[MACE-MPA-0 (machine-learned potential)] W₂InNaO₈ (space group P2/c), P2/c-type order, 100% pairs of dissimilar atoms: energy relative to the P2/c ordering with 0% unlike pairs = 15.62 meV atom⁻¹